First-principles data

DD-r2SCANH with spin-orbit coupling predicts that monoclinic IrSi3P3 (Cm) has an energy by which the lowest direct gap exceeds the band gap with the DD-r2SCANH functional of 0.60 eV. DD-r2SCANH with spin-orbit coupling predicts that monoclinic CdPb2TeO6 (P2_1/c) has an energy by which the lowest direct gap exceeds the band gap with the DD-r2SCANH functional of 0.16 eV. DD-r2SCANH with spin-orbit coupling predicts that cubic PaLuBa2O6 (Fm-3m) has an energy by which the lowest direct gap exceeds the band gap with the DD-r2SCANH functional of 0.02 eV. DD-r2SCANH with spin-orbit coupling predicts that ilmenite-type sodium bismuthate(V) has an energy by which the lowest direct gap exceeds the band gap with the DD-r2SCANH functional of 0.07 eV. DD-r2SCANH with spin-orbit coupling predicts that orthorhombic AuKSe (Cmcm) has an energy by which the lowest direct gap exceeds the band gap with the DD-r2SCANH functional of 0.34 eV. DD-r2SCANH with spin-orbit coupling gives tetragonal CuKC2 (P4_2/mmc) an energy by which the lowest direct gap exceeds the band gap with the DD-r2SCANH functional of 0.00 eV. DD-r2SCANH with spin-orbit coupling gives cubic caesium hexafluorogermanate (Cs2GeF6) (Fm-3m) an energy by which the lowest direct gap exceeds the band gap with the DD-r2SCANH functional of 0.09 eV. DD-r2SCANH with spin-orbit coupling predicts that sulvanite (VCu3S4) has an energy by which the lowest direct gap exceeds the band gap with the DD-r2SCANH functional of 0.38 eV. DD-r2SCANH with spin-orbit coupling predicts that Ba2PdH4 (Pnma) has an energy by which the lowest direct gap exceeds the band gap with the DD-r2SCANH functional of 0.10 eV. DD-r2SCANH with spin-orbit coupling predicts that triclinic LuBa2F7 (P-1) has an energy by which the lowest direct gap exceeds the band gap with the DD-r2SCANH functional of 0.00 eV. DD-r2SCANH with spin-orbit coupling gives LiTaNi2Sb2 (I-42d) an energy by which the lowest direct gap exceeds the band gap with the DD-r2SCANH functional of 0.14 eV. DD-r2SCANH with spin-orbit coupling gives K3AgO2 (R-3c) an energy by which the lowest direct gap exceeds the band gap with the DD-r2SCANH functional of 0.00 eV. DD-r2SCANH with spin-orbit coupling predicts that Li2MgZrO4 (I-4m2) has an energy by which the lowest direct gap exceeds the band gap with the DD-r2SCANH functional of 0.23 eV. DD-r2SCANH with spin-orbit coupling gives tetragonal trirubidium heptaphosphide (Rb3P7) (P4_1) an energy by which the lowest direct gap exceeds the band gap with the DD-r2SCANH functional of 0.06 eV. DD-r2SCANH with spin-orbit coupling predicts that orthorhombic potassium germanium trichloride (KGeCl3) (P2_12_12_1) has an energy by which the lowest direct gap exceeds the band gap with the DD-r2SCANH functional of 0.01 eV. DD-r2SCANH with spin-orbit coupling predicts that rhombohedral Pt2KS3 (R-3m) has an energy by which the lowest direct gap exceeds the band gap with the DD-r2SCANH functional of 0.00 eV.